{"compound": "cubic La2O3", "space_group": "Ia-3", "system": "Pd substituting for La, substitutional site 8a, coordination number 6 with O ligands, mean bond length at the site 2.45 Å", "method": "DFT-r2SCAN", "remark": "this charge state isn't settled", "palladium Bader net charge at a total defect charge of +4 [e]": 1.52, "palladium Bader net charge at a total defect charge of +3 [e]": 1.62, "palladium Bader net charge at a total defect charge of -1 [e]": 0.82}